First-principles data

the reaction SiCH2CHCH2* → CH2CHCH2* + Si* on Si-terminated PtSi(011) (axes b < a < c) | rev-vdW-DF2 | stretched C-Si bond length in the TS geometry (bond breaking) 2.29 Å | magnitude of the TS imaginary frequency with the slab atoms held fixed 29 cm^-1 | transition-state net Bader charge of the adsorbate -0.10 e | ΔZPE‡ (forward) -0.04 eV
elementary step SiCl3CH2CHCH2* + * → CH2CHCH2* + SiCl3* on Si-terminated CoSi2(111) | rev-vdW-DF2 | stretched C-Si bond length in the TS geometry (bond breaking) 2.15 Å | magnitude of the TS imaginary frequency with the slab atoms held fixed 113 cm^-1 | transition-state net Bader charge of the adsorbate -0.63 e | ΔZPE‡ (forward) -0.07 eV